DFT results

Q: What does DFT-PBE give for GeBiSb3Te7 (space group P3m1, No. 156) (remark: doubtful: the gap is so narrow that the bands may be inverted)?
A: The average electron effective mass is 0.11 m_e.

Task: estimate the DFT (LDA) result for ordered SnS0.5Se1.5 (space group P-3m1, No. 164).
Answer: average electron effective mass 0.32 m_e

Q: What does DFT (r2SCAN) give for SiH (space group P-3m1, No. 164) (under biaxial strain of -2% in the (0001) plane)?
A: The average electron effective mass is 0.29 m_e.

Task: estimate the DFT (r2SCAN) result for cubic barium metastannate (space group Pm-3m, No. 221).
Answer: average electron effective mass 0.19 m_e
In experiments on BaSnO3 (Pm-3m), the electron mass is 0.35 m_e (film, 9e+19 carriers per cm³, La-doped, heteroepitaxial on SrTiO3, IR spectroscopy).

Task: estimate the DFT (r2SCAN) result for Pb2SnGeS6 (space group Amm2).
Answer: average electron effective mass 0.23 m_e

Q: What does DFT (LDA) give for Mg2BeZnTe4 (space group R3m, No. 160)?
A: The average electron effective mass is 0.14 m_e.

Q: What does DFT-PBEsol give for Li4H4SeSO10 (space group P1) (-0.5% uniaxial strain along [100])?
A: The average electron effective mass is 1.12 m_e.

Q: What does DFT-PBEsol give for NaTlZn2F6 (space group Pmm2, No. 25) (under an applied pressure of 2.5 GPa)?
A: The average electron effective mass is 0.60 m_e.

Q: What does DFT-PBE give for Mg2ZrSnO6 (space group Fm-3m, No. 225)?
A: The average electron effective mass is 0.25 m_e.

Task: estimate the DFT-PBEsol result for a 2D sheet of plumbous oxide (strained +0.5% along both in-plane axes).
Answer: average electron effective mass 0.38 m_e

Q: What does DFT-PBE give for ordered In0.8Al0.2N (space group R-3m, No. 166)?
A: The average electron effective mass is 0.09 m_e.

Q: What does revPBE give for rhombohedral barium metatitanate (uniaxial [0001] strain of +1.5%)?
A: The average electron effective mass is 1.09 m_e.
Experimentally, BaTiO3 (P4mm) has an electron mass of 6.5 m_e (n-type).